Q: What does PBE give for the (1 1 0) face of LiPd2Cu [Fm-3m] (6.4 Å thick film)?
A: The E_vac − EF is 4.5 eV.

Task: estimate the rev-vdW-DF2 result for an atomically thin sheet of CdI2-type FeBr2 [P-3m1] (4-layer).
Answer: E_vac − EF 5.4 eV

Task: estimate the PBE result for the (11-20) face of Nb3VC2 [P3m1] (9.3 Å thick film).
Answer: E_vac − EF 3.3 eV

Task: estimate the PBEsol result for the (110) surface of B2 TiZn [Pm-3m] (4.4 Å film).
Answer: E_vac − EF 4.4 eV

Task: estimate the PBE result for a (001) thin film of ScS (ca. 8 Å thick).
Answer: E_vac − EF 2.9 eV

Q: What does LDA give for an atomically thin sheet of TaSnSe4 [P2/m] (2-layer)?
A: The E_vac − EF is 5.6 eV.

Task: estimate the PBEsol result for the (1 0 0) face of InPb4Te5 [I4/mmm] (9.0 Å thick film).
Answer: E_vac − EF 4.1 eV

Task: estimate the PBEsol result for an atomically thin sheet of NbMoSe4.
Answer: E_vac − EF 5.5 eV

Task: estimate the PBE result for the (1 1 0) face of CoNi2Cu3 [Pmmm] (8.2 Å thick film).
Answer: E_vac − EF 4.9 eV

Task: estimate the PBE result for the (11-20) surface of SnSi3C4 [R3m] (4.8 Å film).
Answer: E_vac − EF 4.9 eV

Task: estimate the PBE result for the (0 1 0) face of orthorhombic PtSi [Pnma] (3.6 Å thick film).
Answer: E_vac − EF 5.0 eV
In experiments on PtSi (Pnma), the work function is 5.4 eV (300 K).

Task: estimate the optB88-vdW result for the (10-10) face of CoNi [R-3m] (3.5 Å thick film).
Answer: E_vac − EF 4.5 eV

Task: estimate the PBE result for the (1 1 0) face of MnZn [Pm-3m] (8.3 Å thick film).
Answer: E_vac − EF 4.4 eV

Task: estimate the LDA result for a sheet of HfTiSe4 [C2/m] (3 layers).
Answer: E_vac − EF 5.6 eV

Q: What does PBE give for the (100) surface of Na2LiTe3 [Cmcm] (14.1 Å film)?
A: The E_vac − EF is 3.8 eV.

Task: estimate the optB88-vdW result for a neutral P vacancy (site 3 of 3) in a sheet of SiP (36-atom simulation cell) (remark: doubtful: the k-mesh, or the interpolation on it, may be too coarse).
Answer: E_vac − EF 5.2 eV

Task: estimate the PBE result for a (001) thin film of CoAl2 (ca. 8 Å thick) (remark: doubtful).
Answer: E_vac − EF 3.4 eV

Task: estimate the PBEsol result for the (1 0 0) face of Co2NiSi6 [I4/mmm] (3.8 Å thick film).
Answer: E_vac − EF 4.8 eV

Q: What does r²SCAN give for the (0 1 0) face of W2MoSi6 [Fmmm] (7.9 Å thick film)?
A: The E_vac − EF is 4.6 eV.

Task: estimate the PBEsol result for the (1 1 1) face of L12 LaTl3 (5.5 Å thick film).
Answer: E_vac − EF 3.4 eV

Q: What does r²SCAN give for the (0 0 1) face of fcc Yb (10.7 Å thick film)?
A: The E_vac − EF is 2.6 eV.
When Yb (Fm-3m) is measured, the work function is 2.5 eV (thermionic).

Q: What does PBEsol give for the (0 1 0) face of Cu3Al [P21/m] (8.1 Å thick film)?
A: The E_vac − EF is 4.5 eV.

Task: estimate the PBE result for the (10-10) face of FeSb [P63/mmc] (6.8 Å thick film).
Answer: E_vac − EF 4.4 eV

Task: estimate the PBEsol result for a (100) thin film of Ta6C5Si (~10 Å slab cut parallel to {110} of the cubic parent structure, with Mo occupying the outermost Ta sites).
Answer: E_vac − EF 4.4 eV